Simulation summary

Q: What does RPBE ΔSCF on r2SCAN+rVV10 geometries give for a surface Rh atom (bonded to 9 Rh, and to F of the adsorbate; level with the adsorbate-free surface's top heavy atom; one of 6 alike) beside reacted F2 (split into 2 × F (on Rh)) on pristine Rh(111) (surface coverage 1.01 nm⁻²) (remark: its lab check passed, but had no case like this; other products may be lower)?
A: The core-level Rh 3d5/2 binding energy (from the Fermi level, calibrated to one measured line) is 306.83 eV and the core-level Rh 3d5/2 binding-energy shift (relative to the substrate's own line) is -0.39 eV.